Calculated properties

[r2SCAN] Zr₆AlGe [Cm, No. 8]: highest magnetic moment on any atom = 0.27 Bohr magnetons, magnetization = 0.00 T, magnitude of the spin polarization at the Fermi level = 2 %
[r2SCAN] SrCuAsF7 [P21/c] (remark: the magnetic order is undecided): highest magnetic moment on any atom = 0.76 Bohr magnetons, magnetization = 0.00 T, magnetic energy difference ΔE = E_other − EFM (lowest-energy other order) = 0.0 meV per magnetic atom